{"compound": "SnAgLa", "space_group": "No. 62", "method": "r²SCAN", "small-sphere absorption in water over the 400–700 nm range [μm²/μm³]": 16, "small-sphere absorption in water over the 700–1350 nm range [μm²/μm³]": 4.2}